At the PBEsol+DMFT level, rutile NiF2 in P42/mnm shows a maximum long-time d-shell magnetic moment in the paramagnetic phase of 1.933 μB and a largest instantaneous d-electron local moment of 1.950 μB.

At the HISS+SOC level, monoclinic K2MgGeS4 (100) in C2, monoclinic (t_film = 3.5 Å) shows a calculated direct band gap of 3.667 eV.

According to DFT-r2SCAN, a (0001)-cut slab of Li (lithium) (thickness ~15 Å, Mn replacing the outermost Li atoms) has a net spin moment of 1.48 μB per atom.

At the r²SCAN+SOC level, the (100) surface plane of monoclinic Ta5Mo intermetallic in C2/m, monoclinic (t_film = 14.7 Å) shows a calculated energy gap of 0.00 eV.

According to DFT-HSE06, the (11-20) surface plane of trigonal CoAl (cobalt aluminide) in P3m1, trigonal (t_film = 5.3 Å) (remark: doubtful) has a mean density of states in a window of roughly ±0.2 eV centred on E_F of 0.235 states/eV per atom and an electron spin polarization in an energy window around E_F of 24.46 %.

According to DFT-PBEsol, AgAu3Sn in Cm has a mean density of states in a window of roughly ±0.4 eV centred on E_F of 0.294 states/eV per atom, an isotropic shear modulus μ (Hill approximation) of 21.02 GPa, a Young's modulus (Voigt–Reuss–Hill average) of 59.80 GPa, a mixing energy relative to Ag4Sn and Au4Sn in the I4/m structure of -27.34 meV/atom, a Hill-averaged Poisson ratio of 0.423 and an aggregate compressional wave velocity V_P of 3.226 km s⁻¹.

According to r²SCAN+D3(BJ), trigonal MnS2O6F2 (manganese(II) fluorosulfate) in P-3, trigonal has a net spin moment of 0.45 μB per atom.

At the HISS level, the (11-20) surface plane of hexagonal scandium zirconium oxide (Sc2ZrO) in P63/mmc, hexagonal (t_film = 7.9 Å) shows a mean density of states in a window of roughly ±0.2 eV centred on E_F of 0.684 states/eV per atom.